Pd6Sb2P [P-62m], (10-10) surface, t_film = 6.0 Å; HSE06; calculated bandgap: 0.0 eV
CoTeBr [Pmmn], freestanding sheet, 1L; r2SCAN+rVV10; calculated bandgap: 0.0 eV